Computed values

## bixbyite In2O3 in Ia-3, No. 206, vacancy on the In sublattice (V_In), 6-fold O-coordinated In site, mean distance 2.19 Å, total magnetic moment 2 μB for q = +1 and 1 μB for q = 0
r²SCAN + one-dimensional multiphonon theory with HSE06 coupling results
remark: the same atoms are lower as another defect; the host also self-traps holes; such values missed their lab check badly, and real capture can be far faster
hole trapping cross-section at room temperature, direct multiphonon mechanism, trap charge 0 before capture: 6.9e-16 cm²

## adsorbate-free Mo(110), Si atom (bonded to 4 F) of intact adsorbed SiF4, adsorbed at an areal density of 0.89/nm²
r²SCAN ΔSCF on r²SCAN+rVV10 geometries results
remark: its lab check passed, but had no case like this; at best metastable, as a reacted form is lower
BE(Si 2p3/2) relative to the Fermi edge with single-line experimental calibration: 102.42 eV

## a-Si3N4 with an areal density of 4.3 per nm² for NH2 and 4.3 per nm² for NH, reaction [C5H7O2]* + Mo(MeCp)(CO)2(NO) → [C5H7O2]Mo(MeCp)(CO)(NO)* + CO (Mo(MeCp)(CO)2(NO) = dicarbonyl(methylcyclopentadienyl)(nitrosyl)molybdenum) at a full inhibitor layer of acetylacetone (enol) (bound by Hacac + NH2* → C5H7O2* + NH3; 3.4 per nm²), 1.16 nm² surface unit cell
rev-vdW-DF2//r²SCAN+rVV10 results
remark: not checked against measurements; from a constrained structure, not a true saddle; its edge-sharing tetrahedra may be unusually reactive; one patch of a glass that a learned potential made; the slab has a lower form
transition-state level, with the zero of energy at the separated reactants: 1.07 eV
reaction barrier from the adsorbed state: 1.63 eV

## scandium-doped wurtzite GaN (41.7% of cation sites) with dopants filling consecutive basal planes in turn, Ga28Sc20N48 supercell, zero stress
HSE results
remark: the same calculation in r2SCAN+rVV10 missed its lab check
high-frequency dielectric constant perpendicular to the c axis: 5.49
ε∞,∥: 5.47